{"compound": "3C-SiC", "space_group": "F4̄3m, No. 216", "system": "Mo dopant on a Si site (MoSi), [defect] = 1×10²⁰ cm⁻³, q = +2, ignoring scattering from mobile carriers", "method": "PBEsol (partly with r2SCAN force constants) + T-matrix and Boltzmann transport", "remark": "the same calculation in r2SCAN missed its lab check on dopants that give free carriers; the defect's scattering is probably a little low; may not be converged in the phonon mesh; from a small supercell, whose images affect the defect strongly", "lattice thermal conductivity at 200 K [W/(m K)]": 255, "lattice thermal conductivity at 400 K [W/(m K)]": 145, "lattice thermal conductivity at 600 K [W/(m K)]": 105}